DFT results

Q: What does PBE+D3(BJ) give for YSb₃Te₆ (#8) (lattice fixed to that of BiSb₃Te₆)?
A: The nearest-neighbor distance averaged over all atoms is 3.023 angstrom and the ⟨d_NN⟩ (Y site, 6-fold coordination) is 3.063 angstrom.

Q: What does MACE-MPA-0 (machine-learned potential) give for LiScO2 (P41212) (remark: without LO-TO splitting)?
A: The ω_max(Γ) is 619 1/cm.